[hybrid DFT (HSE06)] uranium antimonide (USb) (Fm-3m, cubic): net moment = 1.48 μB per atom
[WC] ScIrCoGe (F-43m), at 20 GPa: net moment = 0.25 μB per atom